formula, space group, functional, shear modulus (VRH average) [GPa], polycrystalline Young's modulus (Hill) [GPa], polycrystalline Poisson's ratio ν (Hill average)
CH4N2Te, P2_1/c, r2SCAN+D3(BJ), 4.70, 12.50, 0.329